[LDA] LaNiGeN (space group P4/nmm, No. 129), neutral vacant lanthanum site, 32-atom cell, from the pure elements (remark: doubtful: it includes the strain energy of another functional's geometry): formation energy = 5.24 eV
[LDA] In₆PAs₅ (space group R3, No. 146), neutral antisite arsenic on the phosphorus sublattice, 48-atom cell, from the pure elements (remark: doubtful: it includes the strain energy of another functional's geometry): formation energy = -0.06 eV
[PBEsol] ZrRuAl (space group Cmcm, No. 63), neutral antisite ruthenium on the aluminum sublattice, 36-atom cell, from the pure elements: formation energy = 1.64 eV
[r2SCAN] Sr₈PtBi₅ (space group I4̄, No. 82), neutral vacant bismuth site (site 2 of 2), 28-atom cell, from the pure elements: formation energy = 1.46 eV
[BLYP] Ta3Mo2 (space group I4/mmm), neutral H interstitial, 25-atom cell, Mo-rich (remark: doubtful: it includes the strain energy of another functional's geometry): formation energy = -0.09 eV
[r2SCAN] HfTa2C2 (space group Immm), neutral Ta vacancy, 35-atom cell, from the pure elements: formation energy = 4.61 eV
[MACE-MPA-0+D3(BJ) (machine-learned potential)] Cd₇S₃SeTe₃ (space group R3m, No. 160), neutral vacant tellurium site (site 1 of 3), 42-atom cell, from the pure elements: formation energy = 1.79 eV
[r²SCAN+SOC] SnTeS₄, neutral vacant tin site in a sheet, 36-atom cell, from the pure elements: formation energy = 4.46 eV
[r2SCAN] Zr₅Sb₃ (space group P6₃/mcm, No. 193), neutral vacant zirconium site (8-fold site), 32-atom cell, Zr-rich: formation energy = 1.08 eV
[PET-OMAD-S (machine-learned potential)] Y₃TaPt₁₂ (space group P4/mmm, No. 123), neutral antisite platinum on the yttrium sublattice (site 2 of 2), 32-atom cell, from the pure elements: formation energy = 4.17 eV
[AM05] Li2PdTeO6 (space group R3), neutral Pd interstitial, 40-atom cell, from the pure elements (remark: doubtful: it includes the strain energy of another functional's geometry): formation energy = 3.47 eV
[MACE-MPA-0 (machine-learned potential)] Sc₂ZrPd₃ (space group P4/mmm, No. 123), neutral vacant zirconium site, 24-atom cell, from the pure elements: formation energy = 1.90 eV
[LDA] LiTi₃O₆ (space group R3, No. 146), neutral vacant titanium site (site 2 of 3), 40-atom cell, from the pure elements (remark: doubtful: it includes the strain energy of another functional's geometry): formation energy = 3.56 eV
[MS1] HfVS₄ (space group P3̄m1, No. 164), neutral antisite vanadium on the hafnium sublattice, 36-atom cell, from the pure elements (remark: doubtful: it includes the strain energy of another functional's geometry): formation energy = 2.22 eV
[PET-MAD-S 1.6 (machine-learned potential)] Mg2ZnN2 (space group C2/m), neutral Mg-on-Zn antisite, 40-atom cell, from the pure elements: formation energy = -0.88 eV
[MS-PBEl] PdSeO3, neutral Pd-on-Se antisite in a sheet, 40-atom cell, from the pure elements (remark: doubtful: it includes the strain energy of another functional's geometry): formation energy = 3.10 eV
[r2SCAN] Cu₉Zn₂Ge (space group P4/mmm, No. 123), neutral interstitial boron atom, 48-atom cell, from the pure elements: formation energy = 2.27 eV
[PET-OMAD-S+D3(BJ) (machine-learned potential)] In₅GaSe₄S₂ (space group P3m1, No. 156), neutral gallium interstitial, 36-atom cell, from the pure elements: formation energy = 1.29 eV
[PET-OMat-S (machine-learned potential)] Ta₄IrCo (space group P4/mcc, No. 124), neutral vacant tantalum site, 24-atom cell, from the pure elements: formation energy = 3.19 eV
[PET-MAD-S 1.6 (machine-learned potential)] Rh (space group Fm-3m), neutral Rh vacancy, 27-atom cell, from the pure elements: formation energy = 2.19 eV [measured: Rh (Fm-3m): vacancy formation energy = 1.71 eV]
[PBEsol] Sc₄Sb₃Se (space group Cmmm, No. 65), neutral scandium interstitial, 32-atom cell, from the pure elements: formation energy = 2.63 eV
[LDA] MgZrTiO₅ (space group Cm, No. 8), neutral antisite titanium on the zirconium sublattice (site 1 of 2), 48-atom cell, from the pure elements (remark: doubtful: it includes the strain energy of another functional's geometry): formation energy = 0.97 eV
[HSE06] CaCo₂SiGe (space group I4mm, No. 107), neutral interstitial nitrogen atom, 25-atom cell, from the pure elements (remark: doubtful: it includes the strain energy of another functional's geometry): formation energy = 0.10 eV
[SevenNet-l3i5 (machine-learned potential)] MgCuO₂ (space group Cmme, No. 67), neutral vacant oxygen site (6-fold site), 32-atom cell, from the pure elements: formation energy = 3.54 eV
[optPBE-vdW] TiMoCN (space group P3, No. 143), neutral vacant nitrogen site, 36-atom cell, from the pure elements (remark: doubtful: it includes the strain energy of another functional's geometry): formation energy = 1.98 eV
[rVV10] NbW₃Se₆Te₂ (space group Pm, No. 6), neutral vacant tungsten site (site 3 of 3), 24-atom cell, from the pure elements: formation energy = 2.91 eV
[PBEsol] FeIrO4 (space group I41md), neutral Fe vacancy, 24-atom cell, from the pure elements (remark: doubtful): formation energy = 4.82 eV
[r2SCAN] LaZn4 (space group Cmcm), neutral La vacancy, 30-atom cell, Zn-rich: formation energy = 2.06 eV
[revTPSS] epsilon-Ti₂N, neutral vacant nitrogen site, 24-atom cell, Ti-rich (remark: doubtful: it includes the strain energy of another functional's geometry): formation energy = 0.32 eV
[PBEsol] Sc₂Ag₂SnS₆ (space group C2/m, No. 12), neutral antisite sulfur on the silver sublattice, 33-atom cell, from the pure elements (remark: doubtful: this method may have relaxed the cell to another structure than the given one): formation energy = 1.79 eV
[PBEsol] ordered Zr₁.₂₅Ti₀.₇₅N (space group Pmm2, No. 25), neutral interstitial oxygen atom, 36-atom cell, from the pure elements: formation energy = -4.86 eV
[LDA] La₂Ru₃RhGe₄ (space group P4̄m2, No. 115), neutral vacant lanthanum site, 30-atom cell, from the pure elements (remark: doubtful: it includes the strain energy of another functional's geometry): formation energy = 4.94 eV